We ran DFT (r2SCAN) on trigonal Mn2Ni4Zn3 (P-3m1, no. 164) and found that its field gradient Vzz (Mn) is 1.52 ×10²¹ V/m², its field gradient's asymmetry (Mn) is 0.00, its quadrupole coupling size (Mn) is 12.2 MHz and its highest NQR line (Mn) is 3.65 MHz.

When Cs2SrPbCl6 (Fm-3m) is calculated with r2SCAN+rVV10, the field gradient Vzz (Cs) is 0.00 ×10²¹ V/m², the field gradient Vzz (Sr) is 0.00 ×10²¹ V/m², the field gradient Vzz (Pb) is 0.00 ×10²¹ V/m², the field gradient Vzz (Cl) is 4.15 ×10²¹ V/m², the field gradient's asymmetry (Cl) is 0.00 and the quadrupole coupling size (Cl) is 8.20 MHz.

When monoclinic BiAtCl4 (C2/c, no. 15) is calculated with r2SCAN+rVV10, the field gradient Vzz (Bi) is -4.79 ×10²¹ V/m², the field gradient's asymmetry (Bi) is 0.89, the quadrupole coupling size (Bi) is 48.9 MHz, the highest NQR line (Bi) is 7.60 MHz, the field gradient Vzz (At) is 436 ×10²¹ V/m² and the field gradient's asymmetry (At) is 0.00.

When monoclinic sodium gallium amide (P2_1/c, no. 14) is calculated with r2SCAN+rVV10, the field gradient Vzz (Na) is -1.19 ×10²¹ V/m², the field gradient's asymmetry (Na) is 1, the quadrupole coupling size (Na) is 2.98 MHz, the highest NQR line (Na) is 1.72 MHz, the field gradient Vzz (Ga) is 2.11 ×10²¹ V/m² and the field gradient's asymmetry (Ga) is 0.45.

When trigonal TlCrTeO6 (P-31c, no. 163) is calculated with DFT (r2SCAN), the field gradient Vzz (Te) is 4.04 ×10²¹ V/m², the field gradient's asymmetry (Te) is 0.01, the field gradient Vzz (O) is -10.8 ×10²¹ V/m², the field gradient's asymmetry (O) is 0.91, the quadrupole coupling size (O) is 6.67 MHz and the highest NQR line (O) is 1.79 MHz.

We ran DFT (r2SCAN) on orthorhombic Fe2Co (Cmmm, no. 65) and found that its field gradient Vzz (Co) is 0.40 ×10²¹ V/m², its field gradient's asymmetry (Co) is 0.09, its quadrupole coupling size (Co) is 4.08 MHz and its highest NQR line (Co) is 0.874 MHz.

We ran DFT (r2SCAN) on trigonal YScCo2Ge2 (P-3m1, no. 164) and found that its field gradient Vzz (Co) is 5.69 ×10²¹ V/m², its field gradient's asymmetry (Co) is 0.00, its quadrupole coupling size (Co) is 57.8 MHz, its highest NQR line (Co) is 12.4 MHz, its field gradient Vzz (Ge) is 5.35 ×10²¹ V/m² and its field gradient's asymmetry (Ge) is 0.00.

When Cs3AuPo (P63/m) is calculated with r2SCAN+rVV10, the field gradient Vzz (Cs) is -5.50 ×10²¹ V/m², the field gradient's asymmetry (Cs) is 0.32, the quadrupole coupling size (Cs) is 0.456 MHz, the highest NQR line (Cs) is 0.097 MHz, the field gradient Vzz (Po) is -9.42 ×10²¹ V/m² and the field gradient's asymmetry (Po) is 0.00.

We ran DFT (r2SCAN) on orthorhombic ordered Ba0.5Ca0.5Au5 (Pmmm, no. 47) and found that its field gradient Vzz (Ba) is 9.05 ×10²¹ V/m², its field gradient's asymmetry (Ba) is 0.19, its quadrupole coupling size (Ba) is 51.6 MHz, its highest NQR line (Ba) is 26.0 MHz, its field gradient Vzz (Ca) is 2.92 ×10²¹ V/m² and its field gradient's asymmetry (Ca) is 0.12.

We ran DFT (r2SCAN) on Ba3Pd3Sn2 (Pnma) and found that its field gradient Vzz (Sn) is -8.16 ×10²¹ V/m² and its field gradient's asymmetry (Sn) is 0.69.

When trigonal BaMgZn2Ge2 (P-3m1, no. 164) is calculated with DFT (r2SCAN), the field gradient Vzz (Ba) is -3.36 ×10²¹ V/m², the field gradient's asymmetry (Ba) is 0.00, the quadrupole coupling size (Ba) is 19.2 MHz, the highest NQR line (Ba) is 9.58 MHz, the field gradient Vzz (Mg) is 0.12 ×10²¹ V/m² and the field gradient's asymmetry (Mg) is 0.00.

When hexagonal Mg4RhPtGe2 (P-6m2, no. 187) is calculated with DFT (r2SCAN), the field gradient Vzz (Rh) is 2.69 ×10²¹ V/m² and the field gradient's asymmetry (Rh) is 0.00.